Q: What does OFR2 give for MnAl2 (Fddd)?
A: The net spin moment is 0.33 μB per atom.

Task: estimate the r2SCAN+D3(BJ) result for a neutral Rh vacancy (VRh) in CaMg8Rh4 (C2/m) (26-atom supercell, referenced to the pure elements) (remark: doubtful: it includes the strain energy of another functional's geometry).
Answer: formation energy 2.11 eV

Q: What does r2SCAN give for the (110) surface of TiPd2Zn3 (P4mm) (4.5 Å film)?
A: The density of states within about 0.2 eV of the Fermi energy is 0.502 states/eV per atom and the highest spin magnetic moment among all atomic sites is 0.791 μB.

Task: estimate the MS1 result for the (100) surface of CdHg2S3 (Cmc21) (18.6 Å film).
Answer: conduction band minimum below the vacuum level 4.19 eV

Q: What does HSE06 give for SrCaRuCuO6 (R3) (remark: doubtful)?
A: The net spin moment is 0.10 μB per atom.

Q: What does r2SCAN give for the (10-10) surface of Fe7Co2 (P-3m1) (10.3 Å slab)?
A: The net spin moment is 2.56 μB per atom.

Task: estimate the r2SCAN result for a Ge substitutional on Si (GeSi) in plutonium monosilicide (Pnma) (with 12.5% germanium).
Answer: density of states within about 0.4 eV of the Fermi energy 1.166 states/eV per atom, degree of spin polarisation around EF 73.74 %, total magnetic moment per cell 47.32 μB and highest spin magnetic moment among all atomic sites 5.106 μB

Q: What does vdW-DF-C09 give for the (1 1 0) surface of Sc4ZrZn (P4/mmm) (9.1 Å slab) (remark: doubtful: it includes the strain energy of another functional's geometry)?
A: The surface energy is 1.56 J/m2.

Task: estimate the r2SCAN result for the (1 0 0) surface of La3Ni2N3P2 (I4/mmm) (7.5 Å slab).
Answer: workfunction 2.75 eV

Task: estimate the PBEsol result for Ta3W2C5 (Immm).
Answer: incompressibility 363 GPa

Task: estimate the BEEF-vdW result for Si substituting for Ge (3-fold site) in La3Co2Ge4 (C2/m) (1 in 12) (remark: doubtful: it includes the strain energy of another functional's geometry).
Answer: substitution energy E_sub -0.11 eV

Task: estimate the rVV10 result for MgSn2O3 (Pmmn).
Answer: average volume per atom 18.4 Å^3/atom

Task: estimate the PBEsol result for Rb2LiAsO4 (P2_1) (remark: doubtful: it relaxed to a cell whose proportions differ from the given one's by over 8%).
Answer: calculated largest eigenvalue gap in the neighborhood of the Fermi level 3.794 eV and calculated energy gap between occupied and unoccupied states 3.794 eV

Task: estimate the r2SCAN result for a neutral Ga vacancy (VGa) in Zr10Ga3Sb3 (P-62m) (32-atom supercell).
Answer: density of states within about 0.4 eV of the Fermi energy 0.677 states/eV per atom

Task: estimate the PET-OMat-S+D3(BJ) (machine-learned potential) result for Hg3S2Se (P3m1) (remark: without LO-TO splitting).
Answer: ω_max(Γ) 267 1/cm

Q: What does LDA give for the (1 0 0) surface of Ta3Al2 (P4/mbm) (10.4 Å slab)?
A: The density of states within about 0.2 eV of the Fermi energy is 0.732 states/eV per atom.